DFT results

Co3Mg2Zn in R-3m | DFT (r2SCAN) | imaginary part of the dielectric constant due to interband transitions at 0.5 eV 54 | imaginary part of the dielectric constant due to interband transitions at 0.75 eV 57 | imaginary part of the dielectric constant due to interband transitions at 1 eV 42 | imaginary part of the dielectric constant due to interband transitions at 1.25 eV 24 | imaginary part of the dielectric constant due to interband transitions at 1.5 eV 18 | imaginary part of the dielectric constant due to interband transitions at 2 eV 17
Ca5CuIn4 in P4/mmm | DFT (r2SCAN) | imaginary part of the dielectric constant due to interband transitions at 3 eV 7.8 | imaginary part of the dielectric constant due to interband transitions at 5 eV 4.6